Task: estimate the r²SCAN result for cubic AgV<sub>4</sub>S<sub>8</sub> in F-43m.
Answer: CIE L* 61, a* 10, b* (CIELAB color) -4 and C*<sub>ab</sub> 11

Q: What does r²SCAN give for MoFe2Ni9 in P4/mmm?
A: The CIE L* is 86, the a* is 1, the b* (CIELAB color) is 2 and the C*<sub>ab</sub> is 2.

Task: estimate the r²SCAN result for V3Al2N in P4132.
Answer: CIE L* 75, a* 1, b* (CIELAB color) -1 and C*<sub>ab</sub> 1

Task: estimate the r²SCAN result for rhombohedral Ca<sub>3</sub>Ni<sub>7</sub>Zn<sub>2</sub> in R-3m.
Answer: CIE L* 81, a* -2, b* (CIELAB color) 9 and C*<sub>ab</sub> 9

Q: What does r²SCAN give for Sr3Tl2Pb in Cmmm?
A: The CIE L* is 81, the a* is 12, the b* (CIELAB color) is 6 and the C*<sub>ab</sub> is 13.

Task: estimate the r²SCAN result for PdGeAs4 in P21/c.
Answer: CIE L* 81, a* 0.00, b* (CIELAB color) 0.00 and C*<sub>ab</sub> 0.00

Q: What does r²SCAN give for rhombohedral HfAu<sub>4</sub>Al<sub>3</sub> in R-3m?
A: The CIE L* is 83, the a* is -1, the b* (CIELAB color) is 2 and the C*<sub>ab</sub> is 2.

Task: estimate the r²SCAN result for CoBe in Pm-3m.
Answer: CIE L* 78, a* -1, b* (CIELAB color) 1 and C*<sub>ab</sub> 2

Task: estimate the r²SCAN result for hexagonal Hf<sub>2</sub>VAl<sub>3</sub> in P6<sub>3</sub>/mmc.
Answer: CIE L* 78, a* -1, b* (CIELAB color) 2 and C*<sub>ab</sub> 2

Q: What does r²SCAN give for tetragonal Mg<sub>6</sub>Pd<sub>2</sub>Au in P4<sub>2</sub>/mnm?
A: The CIE L* is 89, the a* is 0.00, the b* (CIELAB color) is 6 and the C*<sub>ab</sub> is 6.

Q: What does r²SCAN give for tetragonal SrPd<sub>2</sub>Zn<sub>2</sub> in I4/mmm?
A: The CIE L* is 83, the a* is -1, the b* (CIELAB color) is 8 and the C*<sub>ab</sub> is 8.

Task: estimate the r²SCAN result for tetragonal Mg<sub>2</sub>CoGa<sub>8</sub> in P4/mmm.
Answer: CIE L* 90, a* 0.00, b* (CIELAB color) 1 and C*<sub>ab</sub> 1

Task: estimate the r²SCAN result for Y3Zn3Al in C2/m.
Answer: CIE L* 77, a* 2, b* (CIELAB color) 9 and C*<sub>ab</sub> 9

Q: What does r²SCAN give for trigonal Sr<sub>6</sub>Pt<sub>2</sub>Ag in P-31m?
A: The CIE L* is 84, the a* is -8, the b* (CIELAB color) is 28 and the C*<sub>ab</sub> is 29.

Q: What does r²SCAN give for trigonal LiAcPt<sub>2</sub>Si<sub>2</sub> in P-3m1?
A: The CIE L* is 76, the a* is -6, the b* (CIELAB color) is 4 and the C*<sub>ab</sub> is 7.

Task: estimate the r²SCAN result for monoclinic LaY<sub>2</sub>Ni<sub>2</sub> in C2/c.
Answer: CIE L* 79, a* -1, b* (CIELAB color) 0.00 and C*<sub>ab</sub> 1

Q: What does r²SCAN give for Rh2TaIn in Pmmm?
A: The CIE L* is 75, the a* is -2, the b* (CIELAB color) is 3 and the C*<sub>ab</sub> is 3.

Q: What does r²SCAN give for orthorhombic YThOsGa in Amm2?
A: The CIE L* is 79, the a* is -1, the b* (CIELAB color) is 2 and the C*<sub>ab</sub> is 2.

Task: estimate the r²SCAN result for La7Ni3 in P63mc.
Answer: CIE L* 84, a* -2, b* (CIELAB color) 5 and C*<sub>ab</sub> 6

Q: What does r²SCAN give for Cu6GaGe in Pmm2?
A: The CIE L* is 75, the a* is 16, the b* (CIELAB color) is -7 and the C*<sub>ab</sub> is 17.

Q: What does r²SCAN give for Ca5LaPd6 in Cmmm?
A: The CIE L* is 82, the a* is 1, the b* (CIELAB color) is 17 and the C*<sub>ab</sub> is 17.

Task: estimate the r²SCAN result for Sc4CuGa3 in R-3m.
Answer: CIE L* 78, a* 1, b* (CIELAB color) 3 and C*<sub>ab</sub> 3

Q: What does r²SCAN give for trigonal Ag<sub>3</sub>GaAl<sub>6</sub> in P-3m1?
A: The CIE L* is 93, the a* is 0.00, the b* (CIELAB color) is -1 and the C*<sub>ab</sub> is 1.

Task: estimate the r²SCAN result for cubic Na<sub>15</sub>Sn<sub>4</sub> in I-43d.
Answer: CIE L* 77, a* -3, b* (CIELAB color) 4 and C*<sub>ab</sub> 5